DFT results

Formula; Space group; System; Theory; Mean distance from N to 3 Si neighbours (for the defect's N, 64-site cell, one k-point) [Å]; Net spin moment [μB]
diamond cubic Si; Fd-3m, No. 227; germanium–nitrogen defect pair (GeSi–NSi), q = -1, C3v; r²SCAN; 1.837; 0